First-principles data

r2SCAN run on CsIF [I4/mmm] finished: elastic tensor component C13 = 13.81 GPa, elastic tensor component C33 = 59.46 GPa, elastic tensor component C44 = 3.69 GPa, polycrystalline Poisson's ratio ν (Hill average) = 0.338, aggregate compressional wave velocity V_P = 2.514 km/s, polycrystalline transverse sound velocity = 1.245 km/s
SG4 run on Cd4HgZnTe6 [P3m1] finished: elastic tensor component C13 = 28.55 GPa, elastic tensor component C33 = 73.83 GPa, elastic tensor component C44 = 11.63 GPa, polycrystalline Poisson's ratio ν (Hill average) = 0.351, aggregate compressional wave velocity V_P = 3.126 km/s, polycrystalline transverse sound velocity = 1.497 km/s
PBEsol run on As1 B4 P3 [P3m1] finished: elastic tensor component C13 = 28.00 GPa, elastic tensor component C33 = 442.5 GPa, elastic tensor component C44 = 125.1 GPa, polycrystalline Poisson's ratio ν (Hill average) = 0.140, Vickers hardness (empirical model) = 23.21 GPa, aggregate compressional wave velocity V_P = 10.05 km/s
r2SCAN run on Be2 Cd3 Se4 Te1 [R3m] finished: elastic tensor component C13 = 38.07 GPa, elastic tensor component C33 = 120.8 GPa, elastic tensor component C44 = 16.02 GPa, polycrystalline Poisson's ratio ν (Hill average) = 0.346, aggregate compressional wave velocity V_P = 3.845 km/s, polycrystalline transverse sound velocity = 1.864 km/s
r2SCAN run on Al1 Ga2 In1 P4 [I-4] finished: elastic tensor component C13 = 61.05 GPa, elastic tensor component C33 = 127.6 GPa, elastic tensor component C44 = 63.70 GPa, polycrystalline Poisson's ratio ν (Hill average) = 0.253, Vickers hardness (empirical model) = 7.496 GPa, aggregate compressional wave velocity V_P = 6.198 km/s
PBEsol run on Ra1 S1 Sr1 Te1 [R3m] finished: elastic tensor component C13 = 28.66 GPa, elastic tensor component C33 = 61.60 GPa, elastic tensor component C44 = 30.90 GPa, polycrystalline Poisson's ratio ν (Hill average) = 0.263, aggregate compressional wave velocity V_P = 3.479 km/s, polycrystalline transverse sound velocity = 1.972 km/s
PBEsol run on Al5 As1 Sb4 [I-4] finished: elastic tensor component C13 = 43.00 GPa, elastic tensor component C33 = 85.14 GPa, elastic tensor component C44 = 39.16 GPa, polycrystalline Poisson's ratio ν (Hill average) = 0.273, Vickers hardness (empirical model) = 4.605 GPa, aggregate compressional wave velocity V_P = 4.854 km/s
r2SCAN run on K1 Sc1 Te2 [R-3m] finished: elastic tensor component C13 = 19.35 GPa, elastic tensor component C33 = 55.32 GPa, elastic tensor component C44 = 21.89 GPa, polycrystalline Poisson's ratio ν (Hill average) = 0.240, aggregate compressional wave velocity V_P = 3.760 km/s, polycrystalline transverse sound velocity = 2.199 km/s
PBEsol run on Lu1 Rb1 Te2 [P6_3/mmc] finished: elastic tensor component C13 = 18.67 GPa, elastic tensor component C33 = 54.91 GPa, elastic tensor component C44 = 20.02 GPa, polycrystalline Poisson's ratio ν (Hill average) = 0.249, aggregate compressional wave velocity V_P = 3.002 km/s, polycrystalline transverse sound velocity = 1.736 km/s